Simulation summary

| compound | symmetry | case | theory | remark | result |
|---|---|---|---|---|---|
| monoclinic hafnium oxide | P21/c | O-site F (FO), three-coordinate oxygen site, charge state +1, defect density 1 × 10^20 cm^-3, without electron-phonon scattering, orientationally averaged | HSE06 (partly with r²SCAN force constants) + T-matrix and Boltzmann transport | the same calculation in r2SCAN missed its lab check on dopants that give free carriers; the defect's scattering is probably a little low; the host's anharmonic force constants fit less well than usual | lattice thermal conductivity at 200 K 20.2 W/(m K); lattice thermal conductivity at 400 K 9.23 W/(m K); lattice thermal conductivity at 600 K 6.21 W/(m K) |
| one Ti atom on a substrate-free 1H-WS2 single layer with an isolated S vacancy in the upper atomic plane of S | - | adsorption from the upper side, relaxed | r²SCAN+rVV10 | this method missed its lab check | height above the sheet's mid-plane 1.92 Å |
| one extra La atom in 7% F fluorosilicate glass (SiOF) | - | averaged over the lowest-energy site in each cell | DFT-r2SCAN | not checked against measurements; the glass is a bond-switching model | transition level above valence band (+3/+1) 2.36 eV; transition level above valence band (+1/0) 5.14 eV |
| Al2O3 on InGa3Zn2O8 (both amorphous) | - | Zn atom (bonded to 1 H at 1.68 Å and 3 O at 1.92 to 2.06 Å; bonded to the added H; 0.3 Å into the amorphous InGa3Zn2O8 from the interface) at an O vacancy with added 2 H (charge +2; 0.9 Å into the amorphous InGa3Zn2O8 from the interface) in a stack | PBEsol ΔSCF on HSE06 geometries | atoms' shifts narrowly missed their lab check; one small model of the interface; includes a wider rearrangement of the stack | core-level Zn 2p binding-energy shift (relative to the same atom without the defect) 0.79 eV; initial-state part of the Zn 2p shift (relative to the same atom without the defect) 1.07 eV; final-state (screening) part of the Zn 2p shift (relative to the same atom without the defect) -0.28 eV |
| the gas-phase reaction SiCpCl3 → SiCpCl2 + Cl | - | - | ωB97M-V//PBE0-D3(BJ) | - | bond dissociation enthalpy at 298 K 472.5 kJ/mol; Gibbs energy of reaction at 298 K and 1 bar 429 kJ/mol; Gibbs energy of reaction at 500 K and 1 bar 400 kJ/mol; Gibbs energy of reaction at 700 K and 1 bar 370 kJ/mol |
| 4H-SiC | P63mc | Mo on Si's site, on the quasi-cubic site of Si, net spin 0 μB at charge +2 and 1 μB at charge +1 | DD-r²SCAN | - | mass-weighted displacement ΔQ between the charge states (+2/+1) 0.60 amu^½ Å; largest displacement of an atom between the charge states (+2/+1) 0.05 Å |
| α-quartz silica | - | Si-site Mg adjacent to an O vacancy (MgSi–VO), charge +1, spin 1/2, about C1 symmetry, nucleus: O with 1 Si at 1.57 Å and 1 Mg at 1.80 Å, 2.82 Å from the atom with the most spin | r²SCAN on HSE06 geometries | HSE06, which gave the structure, may spread the hole too far; in a test radical the isotropic part was over 25% off the all-electron value | isotropic ¹⁷O hyperfine coupling a -19.7 MHz; axial ¹⁷O hyperfine coupling b (A∥ = a + 2b) -17.2 MHz |
| one Bi atom on free-standing monolayer h-BN with a six-atom hole (one ring) whose 6 rim atoms each carry one H | - | - | r²SCAN+rVV10 | not checked against measurements; assumes that the spin changes freely | barrier to pass through the sheet from where it lands 2.12 eV |
| free pair of neutral scandium and zirconium atoms | - | ΔE = E_pair − ΣE_atom, lowest electronic state identified | scalar-relativistic MP2 | not checked against measurements | interaction energy (0.9 Å apart) 193.1 eV; interaction energy (1 Å apart) 122.8 eV; interaction energy (1.1 Å apart) 78.37 eV; interaction energy (1.2 Å apart) 50.03 eV; interaction energy (1.3 Å apart) 31.53 eV; interaction energy (1.4 Å apart) 19.35 eV |
| reaction Ir(cod)* → Ir* + cod* on Ir(211) | - | cod: 1,5-cyclooctadiene | harmonic transition-state theory on rev-vdW-DF2 | this method missed its lab check on barriers; only an estimate, as no saddle converged | log10 of the forward rate constant in s⁻¹ (200 °C) -0.6; log10 of the forward rate constant in s⁻¹ (300 °C) 1.8; log10 of the forward rate constant in s⁻¹ (400 °C) 3.4; log10 of the backward rate constant in s⁻¹ (300 °C, per site at unit coverages) 3.5 |
| zincblende gallium phosphide | - | Ga-site As (AsGa), neutral charge state | DFT-PBEsol | from a small supercell, whose images affect the defect strongly | distance from As to P (the 4 nearest P) 2.49 Å |
| InP | F-43m | Te on P's site at the antiphase boundary on (110), after sliding sideways from the ideal structure, charge +1 | DFT-r2SCAN | not checked against measurements; the reference site may not be converged | segregation energy (on the site nearest the fault plane, negative if bound) 0.342 eV; segregation energy (on the lowest site near the fault, negative if bound) 0.026 eV |
| I elimination from adsorbed cyclo[CH(SiI3)CHCHCHCH] to adsorbed cyclo[CH(SiI2)CHCHCHCH] plus adsorbed I on the Si-terminated CoSi2(111) surface | - | - | harmonic transition-state theory on RPBE//rev-vdW-DF2 | the reactant is unbound in this method, so this means little | log10 of the forward rate constant in s⁻¹ (200 °C) 6.9; log10 of the forward rate constant in s⁻¹ (300 °C) 8.2; log10 of the forward rate constant in s⁻¹ (400 °C) 9.0 |
| 6-cation-layer rutile (P42/mnm) SnO2(101) slab in vacuum | - | peroxide-type oxygen adsorption on both sides, 1 O per side per 27 Å² cell | PBEsol on r²SCAN+rVV10 geometries | not checked against measurements | surface energy (mean of both faces, relative to the crystal and free O2 at 0 K) 1.95 J/m2; energy relative to the bulk rutile (P42/mnm) phase and free O2 at 0 K 551.1 meV per cation; energy change from the bare film (per O added as a peroxide, taking up O2, negative if favorable) 0.665 eV; magnitude of the difference between its faces' vacuum levels 0.00 eV |
| adsorbate-free Rh (111) facet | - | C atom (in CO; bonded to O, and to 3 Rh of the surface) of reacted Co(CO)3(NO) (split into C2CoNO3 (on Rh) and CO (on Rh)), adsorption density 1.01 nm⁻² | RPBE ΔSCF on r²SCAN+rVV10 geometries | its lab check passed, but had no case like this; other products may be lower | core-level C 1s binding energy (from the Fermi level, calibrated to one measured line) 285.21 eV |
| gaseous PtH2⁺ | - | doublet, cation of: platinum dihydride | ωB97X-D3(BJ) | - | Pt-H distance (center to ligand) 1.515 Å; H-Pt-H angle 81 degrees |
| gaseous IrFCl3⁻ | - | triplet, anion of: trichlorofluoroiridium | ωB97X-D3(BJ) | - | Ir-F distance 1.926 Å; Ir-Cl distance (center to ligand) 2.270 Å; smallest Cl-Ir-Cl angle 91 degrees; largest Cl-Ir-Cl angle 177 degrees; smallest Cl-Ir-F angle 89 degrees; largest Cl-Ir-F angle 180 degrees |
| ZnEt2 adsorbed on bare Ge(100), with buckled dimers (p(2×2)) | - | molecular adsorption, coverage 0.78 nm⁻² | r²SCAN+rVV10 | this method missed its lab check; at best metastable, as a reacted form is lower in r2SCAN+rVV10 | adsorption energy (negative if bound) -0.94 eV |
| ordered Hf0.5Zr0.5O2 | Pc | O-site C (CO), ordered phase of the alloy, minimum-energy defect configuration at each q | DFT-HSE06 | the supercell may bias an open shell's anisotropy; not checked against measurements | transition level above the valence band top at a hydrostatic volume change of -1.5% (+3/+2) 2.895 eV; transition level above the valence band top at a hydrostatic volume change of +1.5% (+3/+2) 2.992 eV; transition level above the valence band top at -2% biaxial strain in the (001) plane (+3/+2) 2.737 eV; transition level above the valence band top at -1% strain under uniaxial stress along [100] (+3/+2) 2.896 eV; transition level above the valence band top at +1% strain under uniaxial stress along [100] (+3/+2) 2.980 eV |
| tantalum nitride (TaN) | P-6m2 | H diffusing interstitially, excluding tunneling effects, slowest principal axis of D, parallel to the (001) plane | RPBE + harmonic transition-state theory on rescaled r²SCAN geometries and vibrations | not checked against measurements | log10 of the diffusivity in m²/s (100 °C) -38.2; log10 of the diffusivity in m²/s (400 °C) -23.6; log10 of the diffusivity in m²/s (800 °C) -16.9; activation energy of diffusion (Arrhenius slope at 400 °C) 2.41 eV; log10 of the diffusion prefactor D0 in m²/s (400 °C) -5.6 |
| Ge-H cleavage reaction between F⁻(aq) and the GeH2(SiH3)-H cluster model of SiGe | - | adduct-free direct pathway, 1 M etchant, 3 added explicit waters | PBE0-D3(BJ)/SMD//B3LYP-D4 | this method missed its lab check; the change with temperature is unreliable; ωB97M-V's barriers for Ge and SiGe are far above those from measured etch rates | log10 of the Eyring rate per bond in s⁻¹ (80 °C, 1 mol/L of etchant) -14.7 |
| RuAl (CsCl structure) Σ3 (111)[1-10] STGB containing Co substituted for Al | - | boundary loaded with 1.62 solute atoms per nm² | DFT-r2SCAN | - | shortest Co-Ru distance 2.51 Å; shortest Co-Al distance 3.05 Å; Bader charge of the Co solute 0.31 e; expansion normal to the boundary, relative to the clean one -0.01 Å; magnetic moment of the Co solute 2.06 μB |
| gas-phase dissociation CF3CH=CF2⁺ → CF2=CH⁺ + CF3 | - | parent molecule: 1,1,3,3,3-pentafluoropropene | ωB97M-V//ωB97X-D3(BJ) | not checked against measurements; a ground state's spin is unsure | dissociation energy at 0 K 4.37 eV |
| SO4²⁻ binding to [Ru(H2O)6]³⁺ in water to give [Ru(SO4)(H2O)5]⁺ with release of H2O | - | ligand, in any protonation state: sulfate | LC-ωPBE-D3(BJ)/SMD//B3LYP-D4 with no outer waters | the same calculation in ωB97M-V/SMD missed its lab check; the method's mean absolute error on like measurements is 8.8 log units | log10 of the binding constant at 25 °C 20.0 |